| Compound | Space group | Functional | Phonon energy at which the cumulative resistivity at 77 K reaches 50% of its total [meV] |
|---|---|---|---|
| Sc4SbTe3 | I4/mmm, No. 139 | PBEsol + spin-orbit coupling | 11 |
| Lu4Ir7Ge6 | Im-3m, No. 229 | r2SCAN | 15 |
| Mo2AlC | R3m, No. 160 | r2SCAN | 21 |
| Sc3ZnO | Cmcm | r2SCAN | 14 |
| LaGa2Al2 | I4/mmm | r2SCAN | 12 |
| ordered Hf0.5Zr0.5C | R-3m, No. 166 | r2SCAN | 18 |
| TiIrPtZn | I-4m2, No. 119 | r2SCAN | 12 |
| TiW | Amm2, No. 38 | r2SCAN | 16 |
| Hf2S | P6_3/mmc, No. 194 | PBEsol + spin-orbit coupling | 12 |
| L12 TaIr3 | - | r2SCAN | 18 |
| Ti3CAs | Cmcm | r2SCAN | 23 |
| Ta2PdS6 | C2/m | PBEsol + spin-orbit coupling | 9.5 |